{"formula": "dysprosia", "sg": "Ia3̄", "case": "P dopant on an O site (P_O)", "xc": "DD-RSH-CAM", "distance from the P atom to its nearest neighbour, O (charge +7) [Å]": 1.51, "displacement of the P atom from the lattice site (charge +7) [Å]": 1.95}
{"formula": "ordered Hf₀.₅Zr₀.₅O₂", "sg": "Cmmm", "case": "P dopant on an O site (P_O), site 4g, first coordination shell of 1 Hf and 2 Zr, d_avg = 2.10 Å", "xc": "r²SCAN", "distance from the P atom to its nearest neighbour, O (charge +7) [Å]": 1.55, "displacement of the P atom from the lattice site (charge +7) [Å]": 1.85}